Within LC-ωPBE-D3(BJ)/SMD//B3LYP-D4 with no outer waters, [Zn(H₂O)₆]²⁺ + C₄H₄O₄²⁻ = [Zn(C₄H₄O₄)(H₂O)₅] + H₂O (aqueous) (ligand, in any protonation state: succinate) (remark: the same calculation in ωB97M-V/SMD missed its lab check; the method's mean absolute error on like measurements is 8.8 log units) is found to have a lg K for complex formation at 25 °C of 10.5.

Within detailed balance with unit sticking on r2SCAN+rVV10//rev-vdW-DF2, adsorbed cyclo-CH₂CH₂CH₂CH₂CHCH on the (111) surface of copper (remark: the same calculation in rev-vdW-DF2 missed its lab check on binding energies) is found to have a log10 of the rate constant for desorption in s⁻¹ at 200 °C of 7.7, a log10 of the rate constant for desorption in s⁻¹ at 300 °C of 9.1 and a log10 of the rate constant for desorption in s⁻¹ at 400 °C of 10.0.

Within r2SCAN+rVV10//rev-vdW-DF2, the reaction IrH(PF3)4(g) + 1/6 CH3CH(CH3)OH(g) → Ir(s) + 4 PF3(g) + 1/2 CH4(g) + 1/6 H2O(g) (remark: this method missed its lab check, putting depositions too far uphill) is found to have a ΔEel for the reaction of 2.65 eV, a ΔG at 200 °C with each gas at 1 bar of -0.21 eV, a ΔG at 300 °C with each gas at 1 bar of -0.76 eV and a ΔG at 400 °C with each gas at 1 bar of -1.29 eV.

The reaction O-H* + HfCp(OMe)3 → O-Hf(C5H5)(OMe)2* + MeOH (HfCp(OMe)3 = (cyclopentadienyl)trimethoxohafnium) on amorphous SiO₂ with 4.1 OH per 100 Å² of surface (A = 1.45 nm² per cell) was studied in rev-vdW-DF2//r2SCAN+rVV10 (remark: not checked against measurements; one patch of a glass that a learned potential made; the slab has a lower form), where its ΔE_rxn (separated reactants → adsorbed products) equals -1.58 eV, its reaction energy between isolated reactants and isolated products equals -1.07 eV and its desorption energy of the gaseous by-product equals 0.51 eV.

Within a mean-field microkinetic model on RPBE//rev-vdW-DF2 (worse than guessing on published processes), thermal ALD of Mo3Si on Si-terminated Mo3Si(110) from MoH2Cp2, then SiCl4, then H2 (doses: 10 Pa for 2 s then 100 Pa for 10 s then 100 Pa for 10 s, with 5 s purges) (remark: this model missed its lab check; growth from the precursor alone may be false; the model has no sink for the precursor's carbon, so any that stays limits growth; no growth of Mo3Si, with solid C favoured; that may be false, as this functional puts deposition too far uphill) is found to have a net Mo GPC at 300 °C of 0.00 atoms/nm² and a net Si GPC at 300 °C of 0.00 atoms/nm².

the gas-phase dissociative ionization e⁻ + PtCp(OH) → PtCp + OH⁺ + 2 e⁻ was studied in B2GP-PLYP-D3(BJ)//ωB97X-D3(BJ) (remark: not checked against measurements), where its thermodynamic threshold energy at 0 K equals 16.84 eV.

Within HISS, O-deficient site (V_O) with 2 H added, close to the a-Al₂O₃/a-InGaZnO₄ interface (a-InGaZnO₄ side of interface 2, d = 0.7 Å) (remark: one site in one model; a metastable level in HSE06; the same calculation in HSE06 missed its lab check) is found to have a trap energy ET − EV for the +1/0 transition, with respect to the a-InGaZnO₄ valence band of 1.85 eV.

Within HSE06 (partly with r2SCAN force constants) + T-matrix and Boltzmann transport, a Sb_In center in wurtzite InN (P6₃mc, No. 186) (+2 charge state, excluding phonon scattering by free carriers, isotropic average) (remark: the same calculation in r2SCAN missed its lab check on dopants that give free carriers; the defect's scattering is probably a little low) is found to have a lattice thermal conductivity (LTC) with 1 × 10^17 defects/cm^3 at T = 300 K of 132 W/mK, a phononic thermal conductivity at 300 K with 1 × 10¹⁸ defects per cubic centimeter of 131 W/mK, a phonon contribution to the thermal conductivity at 300 K with 1 × 10¹⁹ defects per cm³ of 122 W/mK, a κL at 300 K with 1 × 10²⁰ defects/cm³ of 86.2 W/mK and a lattice thermal conductivity at 300 K for a defect concentration of 1 × 10²¹ cm⁻³ of 40.3 W/mK.

Within r2SCAN+rVV10 on r2SCAN geometries, one impact of a neutral 66 eV Ar atom on (0001) plane of graphite (incident along the normal, on a line that passes 0.70 Å from C at the top and 0.72 Å from C at the top, slab at 0 K, at the moment of the greatest force on the projectile) (remark: not checked against measurements; one trajectory, not a mean) is found to have a PE vs. resting slab + distant projectile of 26.51 eV.

Within r2SCAN+rVV10, the etch step *ReO3 + *Cl → ReO3Cl(g) (the Re is an adatom, and takes Cl from the terrace) on Re(0001) with 3.8 Cl/nm² on the terrace (surface area of 1.05 nm² per cell) (remark: other bonds change too) is found to have a Re-Cl separation at the saddle point (bond formed in the reaction) of 2.47 Å, a r‡(Re-Cl), shorter of two cleaved bonds of 3.49 Å, a Re-Cl interatomic distance at the saddle point, longer of two bonds the reaction breaks of 3.76 Å and a lower bound on the imaginary frequency of the transition state of 180 cm⁻¹.

gaseous Ga(vinyl)2 (name: divinylgallium) was studied in ωB97M-V//ωB97X-D3(BJ), where its rms radius of the added electron's orbital at the anion equilibrium geometry equals 2.0 Å.

Within RPBE//rev-vdW-DF2, the reaction RhO(cod)* → Rh(cod)* + O* on Rh(211) (cod: 1,5-cyclooctadiene) is found to have an Ea from the adsorbed reactant of 0.20 eV.

Within r²SCAN, a Zn atom (bonded to 4 O; 2.47 Å from the defect) at interstitial H (charge +1; as a hydroxyl; nearest metals Zn at 2.5 Å, Zn at 2.5 Å, Zn at 2.6 Å, Zn at 2.6 Å and Zn at 2.6 Å) in amorphous indium-zinc oxide (1:3 In:Zn) (remark: such values missed their lab check; a learned potential made the glass; includes a lasting rearrangement of the glass) is found to have a ⁶⁷Zn NQCC (C_Q) of 26.4 MHz and a quadrupolar asymmetry of 0.20.

Within r2SCAN with HSE06 band edges, an Au_Si center in alpha-Si₃N₄ (P31c, No. 159) (substituting at Wyckoff site 6c with 4 N around it at a mean 1.74 Å, best-case growth environment for doping, Au at 0 eV and Si at -1.6 eV versus their elemental reservoirs) (remark: an unsure finite-size correction; not checked against measurements) is found to have an E_form at the VBM (q = -3) of 17.22 eV.

Within ωB97M-V without VV10//ωB97X-D3(BJ), gaseous Mg(NEt2)(OH) (name: (diethylamido)(hydroxo)magnesium) (remark: not checked against measurements) is found to have a mean static electronic polarisability of 13.0 Å^3.

A Zn_Al center in corundum (Al₂O₃) (charge +1, spin 1, about C3 symmetry, nucleus: Al with 6 O at 1.84 to 1.96 Å, 1.9 Å from the atom with the most spin, mean of 3 alike) was studied in r2SCAN on HSE06 geometries (remark: the isotropic part lacks core polarization), where its ²⁷Al isotropic hyperfine coupling constant equals -6.48 MHz and its ²⁷Al anisotropic hyperfine constant b (A∥ = a + 2b) equals 0.24 MHz.